We ran HSE06@PBE on a neutral Se vacancy in Tl2Ga2SeTe3 (Fmm2) (32-atom cell) and found that its calculated widest gap near the Fermi level is 0.558 eV and its calculated gap between filled and empty levels is 0.558 eV.
When strontium hydride bromide (P4/nmm) is calculated with HSE06@PBE, the calculated widest gap near the Fermi level is 4.904 eV and the calculated gap between filled and empty levels is 4.904 eV.